DFT results

Mn4Co3Ir5Ga4 [P-43m]; DFT-r2SCAN; magnetic moment 0.00 μB/atom